| compound | space group | method | result |
|---|---|---|---|
| scheelite-type cesium pertechnetate | I4<sub>1</sub>/a | r2SCANh | calculated band gap 4.93 eV |
| Ca<sub>2</sub>BN<sub>2</sub>(N<sub>3</sub>) | R-3m | PBEsol, on the structure from r2SCAN, of the electrons alone | refractive index in PBEsol 1.855; birefringence in PBEsol 0.373 |